Computed values

Within TASK, an O vacancy near the interface of SiO2 on the polar faces of 4H-SiC (3.4 Å into the amorphous SiO2 from interface 1, the Si face, (0001), of 4H-SiC against SiO2, at a site bonded to 2 Si) (remark: one site in one model; shallow levels aren't counted) is found to have a stable charge state at the VBM of 4H-SiC of 2 e and a q(E_F = E_C), 4H-SiC of 0.00 e.